Calculated properties

Crystal & Space group & Case & Theory & Result \\
\hline
Nb4AlTe8 & F-43m & (001) surface, 16.9 Å film & PBE & E$_{surf}$ 0.25 J/m2 \\
TaNb2N3 & P-6m2 & C substituting for N (next to 6 Nb), 1 in 12 & PBEsol & cell parameter a 2.938 Å; lattice parameter c 8.574 Å; average of the 6 shortest interatomic distances from the doping site 2.214 Å; change in average atomic volume 0.348 % \\